Within LAK, half-Heusler lithium zinc phosphide is found to have a theoretical density of 3.58 g/cm^3 and a formation energy with respect to competing phases of -122 meV atom⁻¹.
Within r2SCAN, La5Th8PuAm (P3m1) is found to have a theoretical density of 10.07 g/cm^3, a formation energy with respect to competing phases of 29 meV atom⁻¹, a cohesive energy of the solid of 4.84 eV atom⁻¹ and a total density of states (TDOS) at E_F of 1.27 per eV per atom.
Mo4C (P21) was studied in r2SCAN, where its theoretical density equals 9.56 g/cm^3, its formation energy with respect to competing phases equals 36 meV atom⁻¹, its cohesive energy of the solid equals 6.07 eV atom⁻¹ and its total density of states (TDOS) at E_F equals 0.56 per eV per atom.
AgCu3MnTeO6 (C2) was studied in r2SCAN+U, where its theoretical density equals 5.87 g/cm^3.